First-principles data

DFT-PBE gives cesium platinide in P6₃/mmc, no. 194 a computed band gap of 1.71 eV.
DD-r²SCANH with spin-orbit coupling gives AgSrLiTe₂ in P3m1, no. 156 a computed band gap of 2.51 eV.
DFT-r2SCAN predicts that lithium niobite (LiNbO₂) has a magnetic moment of 0.00 μB/atom.
DFT-r2SCAN gives gallium(III) sulfide in Cmc2₁, no. 36 a formation energy of -0.74 eV/atom. In experiments on Ga2S3 (Cc), the formation enthalpy is -122.8 kcal/mol, or -1.065 eV/atom (298 K).
DFT-r2SCAN predicts that MoCrSr₂O₆ in I4/mmm, no. 139 has a density of 5.82 g/cm³, an energy above competing phases of 7 meV/atom, a cohesive energy of 5.74 eV/atom and a states at Fermi level of 0.20 per eV per atom.
r²SCAN+rVV10 predicts that Cr₂CF₂ in R3m, no. 160 has a largest atomic moment of 2.33 μB and a magnetisation of 0.00 T.
DFT-r2SCAN predicts that KGdSe2 in R-3m has a magnetic moment of 0.00 μB/atom.
PBE0 gives BaYb2F6 in P-62m a formation energy of -3.88 eV/atom.